hydroxylated monoclinic HfO2(-111), with 2.3 terminal OH and 2.3 bridging OH per nm², etch step *Hf + *OH + HCl(g) → *Hf-Cl + H2O(g) (HCl turning OH into H2O), 1.31 nm² cell by RPBE//r2SCAN+rVV10 (remark: not checked against measurements; a barrierless path may exist; a lower path may exist; other bonds change too) → reverse barrier height referenced to the adsorbed products 0.77 eV
silicon–hafnium neutral-atom pair in isolation, lowest electronic state found, relative to the separate atoms by scalar-relativistic ωB97M-V (remark: not checked against measurements) → interatomic potential at 0.25 Å 9481.7 eV, interatomic potential at 0.3 Å 6006.8 eV, interatomic potential at 0.35 Å 4005.3 eV, interatomic potential at 0.4 Å 2783.6 eV, interatomic potential at 0.45 Å 1985.9 eV, interatomic potential at 0.5 Å 1436.3 eV
gas-phase dissociative electron attachment e⁻ + LaCp → La⁻ + Cp by CCSD(T)//ωB97X-D3(BJ) (remark: not checked against measurements; a ground state's spin is unsure; an atom's spin-orbit lowering may be too small) → reaction threshold energy from thermochemistry at 0 K 3.70 eV
gas-phase reaction Ru(MeCp)(dmpd) → Ru(dmpd) + MeCp, dmpd: 2,4-dimethylpentadienyl by ωB97M-V//PBE0-D3(BJ) (remark: not checked against measurements; unsure, as CCSD(T) disagrees) → bond dissociation enthalpy at 298 K 523.1 kJ mol⁻¹, reaction free energy at 298 K and 1 bar 455 kJ mol⁻¹, reaction free energy at 500 K and 1 bar 408 kJ mol⁻¹, reaction free energy at 700 K and 1 bar 361 kJ mol⁻¹
orthorhombic La3Sn4 [Cmcm, no. 63], r2SCAN structure, axes a < b < c by HSE06 + Boltzmann transport with a constant mean free path (remark: the same calculation in r2SCAN missed its lab check) → ordinary Hall coefficient R_0 at 295 K in a weak field parallel to a (negative for electron-like carriers) 2.12 ×10⁻¹⁰ m³/C, ordinary R_H at 295 K (H ∥ b, low-field limit, negative if electron-like) 15.7 ×10⁻¹⁰ m³/C, ordinary Hall coefficient R_0 in the low-field limit (T = 295 K, H ∥ c, negative for electrons) 11.4 ×10⁻¹⁰ m³/C, low-field ordinary Hall constant at 295 K, averaged over field directions (positive if hole-like) 9.75 ×10⁻¹⁰ m³/C
gaseous Sn(OH)(OiPr), name: hydroxo(isopropoxo)tin by ωB97X-D3(BJ) → E_ZPE 3.028 eV
InGaZnO4 with an amorphous structure, O atom (of a hydroxyl; neighbours Zn at 1.96 Å (which has 4 O), Zn at 2.14 Å (5 O), Ga at 2.30 Å (6 O); H at 0.983 Å; 0.98 Å from the defect) at interstitial H (charge +1; as a hydroxyl; nearest metals Ga at 2.5 Å, Zn at 2.5 Å, Zn at 2.7 Å, Ga at 2.8 Å and Ga at 3.0 Å) by HSE06 on r2SCAN geometries (remark: such values missed their lab check; a learned potential made the glass; includes a lasting rearrangement of the glass) → nuclear quadrupole coupling constant C_Q of ¹⁷O -4.66 MHz, quadrupolar asymmetry 0.71
adsorbate-free (0001) surface of the α polymorph of Al2O3, band of the antisymmetric deformation of CH3 bonded to N (mixed with the antisymmetric deformation of CH3 bonded to Si; 4 modes per cell) at the reacting site after the step SiMe3(NMe2) → SiMe3* + NMe2*, 1.4 nm² cell by DFT (PBEsol) (remark: not checked against measurements; the product may have lower forms; rough, from few k-points) → IR intensity per cell summed over both in-plane directions 31 km/mol